At the transition-state theory on HSE06-D3(BJ)//r²SCAN+rVV10 level, the reaction O-H* + SiMe2(nBu)(NMe2) → O-SiMe2(nBu)* + HNMe2 (SiMe2(nBu)(NMe2) = butyl(dimethylamino)dimethylsilane) on amorphous SiO$_2$ surface bearing 4.1 OH groups per nm² (A = 1.45 nm², P = 10 Pa) (remark: r2SCAN+rVV10 missed its lab check on sticking probabilities; one patch of a glass that a learned potential made; the slab has a lower form; with estimated vibrations) shows a log10 of the net rate per site in s⁻¹ at 150 °C, ignoring competing reactions of 2.2, a log10 of the net rate per site in s⁻¹ at 250 °C, ignoring competing reactions of 1.1, a log10 of the net rate per site in s⁻¹ at 350 °C, ignoring competing reactions of 0.4 and a log10 of the net rate per site in s⁻¹ at 450 °C, ignoring competing reactions of -0.2.
According to r²SCAN+rVV10, the reaction OH* + FC6H4NH2 → C6H5FN* + H2O on amorphous HfO$_2$ surface bearing 6.7 OH groups per nm² (A = 1.19 nm² per cell) (remark: not checked against measurements; one patch of a glass that a learned potential made) has a reaction energy before product desorption, relative to the separated reactants of -0.37 eV, an overall energy change of reaction from isolated reactants to isolated products of 0.60 eV, a reaction energy between isolated reactants and isolated products, surface annealed of 0.23 eV and a gaseous product desorption energy of 0.97 eV.
At the DD-PBE0 on HSE06 geometries level, an In atom occupying an Al lattice site in alpha-alumina (R-3c) (charge -1, spin 1/2, about C3 symmetry, nucleus: Al with 6 O at 1.82 to 1.99 Å, 3.74 Å from the atom with the most spin, mean of 3 alike) (remark: this charge is never the stable one; the isotropic part lacks core polarization) shows an a$_{iso}$(²⁷Al) of 4.73 MHz and an axial part b of the aluminum-27 hyperfine interaction (A∥ = A$_{iso}$ + 2b) of 0.22 MHz.
According to LAK on r²SCAN geometries, an O atom (bonded to 2 In and 1 Ga; 2.60 Å from the defect) at an O vacancy (charge +2; the missing O was bonded to 1 In and 2 Ga; nearest metals Ga at 2.2 Å, In at 2.5 Å, Ga at 2.7 Å, Ga at 3.2 Å and In at 3.7 Å) in non-crystalline InGaZnO$_4$ formed by cooling at 3 kelvin per picosecond (remark: such values missed their lab check; a learned potential made the glass; includes a lasting rearrangement of the glass) has a ¹⁷O QCC (C_Q) of 4.12 MHz.
At the r2SCAN level, the (41-53) twin boundary of hexagonal close-packed Ru shows a radius of the largest empty sphere, measured to the nearest atom center of 2.22 Å.
According to r²SCAN+rVV10, Ca-doped wurtzite Al$_{0.75}$Sc$_{0.25}$N with 6.25% cation substitution and compensating N vacancies on 2.08% of N sites (cell and ions relaxed to zero stress, single Al$_{33}$Sc$_{12}$Ca$_3$N$_{47}$ SQS cell) has a v$_L$ along c at constant D of 8.87 km/s.
According to r²SCAN-D4//ωB97X-D3(BJ), the gas-phase ion-pair formation e⁻ + TaCl4(NEtMe) → TaCl3(NEtMe)⁺ + Cl⁻ + e⁻ (remark: not checked against measurements) has a reaction threshold energy from thermochemistry at 0 K of 6.55 eV.
At the harmonic transition-state theory on optB88-vdW//rev-vdW-DF2 level, the reaction AlH3(N(CH3)3)* → AlH2(N(CH3)3)* + H* on Mo(110) (remark: the same calculation in rev-vdW-DF2 missed its lab check on barriers; it probably has a faster way to split) shows a log10 k$_f$(200 °C) in s⁻¹ of 12.3, a log10 k$_f$(300 °C) in s⁻¹ of 12.4, a log10 k$_f$(400 °C) in s⁻¹ of 12.5, a log10 of the reverse rate constant in s⁻¹ at 300 °C, per site at unit coverages of 11.0 and a log10 of the reaction probability per gas-surface collision at 300 °C of 0.0.
At the B2GP-PLYP-D3(BJ)//ωB97X-D3(BJ) level, the gas-phase DEA channel SnCl$_2$(OH$_2$) + e⁻ → SnCl$_2$⁻ + H$_2$O (remark: not checked against measurements) shows a reaction threshold energy from thermochemistry at 0 K of -0.94 eV.
At the RPBE//r²SCAN+rVV10 level, the removal of one surface atom as SiCl2(g) on Cl-exchanged Si(100)-(2×1):H (one H per dimer atom) with 3.4 H per nm² converted to Cl (surface area of 1.18 nm² per cell) (remark: not checked against measurements; an upper bound) shows a minimum removal energy over the sites sampled, any ligands coming from the surface of 4.28 eV.
At the B2GP-PLYP-D3(BJ)//ωB97X-D3(BJ) level, the gas-phase fragmentation of Mo(CO) into atomic molybdenum and CO (remark: not checked against measurements) shows a BDE(0 K) of 0.44 eV.
At the rev-vdW-DF2 level, amidinate ligand transfer to the Cu(111) surface (AlH(Me-amd)* → AlH* + Me-amd*) (Me-amd: N,N'-dimethylacetamidinate) (remark: this method puts whole depositions too far uphill) shows a Δ$_r$E for separately adsorbed species of 1.15 eV.